First-principles data

[r2SCAN] Tl₂AgCoF₆ (Fm-3m): E_form = -1.94 eV/atom
[r2SCAN+U] MnWO₅ (P-1): largest site-resolved magnetic moment = 2.52 μB, saturation magnetic polarisation J_s = 0.00 T, E(lowest non-FM order) − E(FM) = -9 meV per magnetic atom
[r2SCAN] PaCo₂Ge₂ (I4/mmm): V/N = 15.8 Å3/atom
[r2SCANh] BC₂N (Pmmn): net magnetization = 0.00 μB/atom